First-principles data

r2SCAN on r2SCAN+rVV10 geometries gives a surface Rh atom (bonded to H and 9 Rh, and to 2 B of the adsorbate; 0.1 Å above the adsorbate-free surface's top heavy atom) beside reacted B2H6 (split into B2H5 (on Rh) and H (on Rh)) on adsorbate-free Rh(111) (coverage = 1.01/nm2) (remark: other products may be lower) a ground-state QTAIM charge of Rh of -0.11 e and an atoms-in-molecules (AIM) charge on Rh with the core vacancy present and its charge counted of -0.20 e.